Computed values

| compound | case | method | remark | transition level below conduction band (+1/0) [eV] | transition level below conduction band (0/-1) [eV] | transition level above valence band (+1/0) [eV] | transition level above valence band (0/-1) [eV] |
|---|---|---|---|---|---|---|---|
| N on O's site in amorphous InGaZnO4 of low density (5.53 g/cm³) | at an O site originally bonded to Ga at 1.90 Å, Zn at 2.02 Å, In at 2.11 Å, Zn at 2.12 Å | DD-PBE0 | a learned potential made the glass; not checked against measurements, and a related check on crystals missed; a single hole may be bound too weakly; one site in one model | 1.05 | 1.69 | 2.72 | 2.09 |